Calculations on neutral antisite lutetium on the silver sublattice in LuAg4 (C2/m, No. 12) (30-atom simulation cell, Ag-rich chemical potentials) with PBEsol yield a formation energy of 1.83 eV. Calculations on neutral hydrogen at an interstitial site in YCo4Ga8 (I4/mmm, No. 139) (26-atom cell, chemical potentials of the pure elements) with r2SCAN yield a formation energy of 0.18 eV.